Relaxed structures from a DFT study of MoOCl4 adsorbed on Mo(110) precovered with 8.0 Cl per nm²

They can include metastable forms and reference structures, such as a clean host or a free molecule. Learned potentials proposed many of the starting structures, and made any amorphous part.

A slab (Cl13Mo65O), relaxed in rev-vdW-DF2 with the first 32 atoms held:
79
Lattice="10.9074 0 0 -3.6358 10.2836 0 0 0 27.5" pbc="T T F"
Mo 0 0 6
Mo 2.727 0 6
Mo 5.454 0 6
Mo 8.181 0 6
Mo -0.909 2.571 6
Mo 1.818 2.571 6
Mo 4.545 2.571 6
Mo 7.272 2.571 6
Mo -1.818 5.142 6
Mo 0.909 5.142 6
Mo 3.636 5.142 6
Mo 6.363 5.142 6
Mo -2.727 7.713 6
Mo 0 7.713 6
Mo 2.727 7.713 6
Mo 5.454 7.713 6
Mo 0.909 1.285 8.226
Mo 3.636 1.285 8.226
Mo 6.363 1.285 8.226
Mo 9.089 1.285 8.226
Mo 0 3.856 8.226
Mo 2.727 3.856 8.226
Mo 5.454 3.856 8.226
Mo 8.181 3.856 8.226
Mo -0.909 6.427 8.226
Mo 1.818 6.427 8.226
Mo 4.545 6.427 8.226
Mo 7.272 6.427 8.226
Mo -1.818 8.998 8.226
Mo 0.909 8.998 8.226
Mo 3.636 8.998 8.226
Mo 6.363 8.998 8.226
Mo 2.745 0.004 10.435
Mo 8.175 0.006 10.447
Mo 1.807 2.56 10.438
Mo 7.301 2.582 10.436
Mo -2.706 7.695 10.432
Mo 0 7.72 10.448
Mo 7.27 10.271 10.449
Mo 5.473 0.002 10.459
Mo -0.905 2.572 10.496
Mo 4.554 2.575 10.457
Mo 0.896 5.132 10.458
Mo 6.352 5.128 10.453
Mo 9.089 5.14 10.501
Mo 3.631 5.165 10.454
Mo 2.722 7.728 10.487
Mo 5.429 7.725 10.462
Mo 9.111 1.255 12.646
Mo 6.369 1.379 12.617
Mo 2.739 3.779 12.599
Mo 5.427 3.838 12.569
Mo 1.709 6.388 12.592
Mo 7.184 6.42 12.613
Mo -1.779 9.038 12.641
Mo 6.474 8.954 12.563
Mo 0.984 1.214 12.681
Mo 3.666 1.286 12.671
Mo -0.969 6.444 12.704
Mo 4.553 6.446 12.725
Mo 0.858 9.021 12.715
Mo 3.717 9.06 12.748
Mo 0.053 3.825 12.778
Mo 8.174 3.831 12.771
O 8.485 5.582 13.934
Cl 1.431 2.852 14.502
Cl 4.074 4.564 14.494
Cl 3.107 7.308 14.525
Cl 5.305 9.835 14.535
Cl 2.375 10.102 14.458
Cl 9.45 2.831 14.605
Cl 6.565 2.986 14.574
Cl 0.364 5.583 14.588
Mo -2.516 7.621 14.652
Cl -0.186 8.49 14.912
Cl 6.138 6.752 14.974
Cl -2.669 10.094 14.953
Cl 3.785 1.421 15.079
Cl -2.211 7.136 16.951
